hafnium oxide (space group Pca2$_{1}$), substitutional Si impurity at the Hf site neighboring a substitutional Si impurity at the Hf site
functional: r²SCAN
metastable (0/-) CTL above the VBM: 4.75 eV
metastable (-/2-) CTL above the VBM: 2.84 eV